{"compound": "intermetallic Sc3Ni4Sn3", "space_group": "P3m1", "method": "r2SCAN", "largest site-resolved magnetic moment [μ_B]": 0.55, "μ_0M_s [T]": 0.00, "absolute value of the spin polarization at EF [%]": 0.0, "energy change from FM to the most stable non-FM ordering [meV per magnetic atom]": -1}
{"compound": "CuI", "space_group": "P4/nmm", "system": "(001) surface", "measured": "CuI (F-43m): ionisation energy = 6 eV (photoemission threshold), electron affinity = 3 eV", "method": "HSE06, with the vacuum from r²SCAN+rVV10", "ionization energy I from DFT-HSE06 [eV]": 5.45, "electron affinity χ calculated with HSE06 [eV]": 2.53}
{"compound": "intermetallic RbSrPd4", "space_group": "F-43m", "method": "r2SCAN", "net magnetic moment μ [μ_B/atom]": 0.00}
{"compound": "Ba2CeAs2H2", "space_group": "R-3m", "method": "r²SCAN+rVV10", "volumetric mass density [g/cm^3]": 5.11, "cohesive energy of the solid [eV atom⁻¹]": 3.91}
{"compound": "CsBaAu2", "space_group": "Pmmn", "system": "(001) surface", "method": "PBE", "specific surface energy [J/m^2]": 0.04}
{"compound": "Ac2PoO2", "space_group": "I4/mmm", "method": "r²SCAN+rVV10", "volumetric mass density [g/cm^3]": 9.21, "formation energy with respect to competing phases [meV/atom]": -252, "cohesive energy of the solid [eV atom⁻¹]": 6.39}
{"compound": "intermetallic YRhGa", "space_group": "Pnma", "method": "PBE", "calculated band-gap energy [eV]": 0.00}
{"compound": "intermetallic HfZr2 (100) surface", "space_group": "Cmcm", "method": "r2SCAN", "vacuum work function [eV]": 3.04}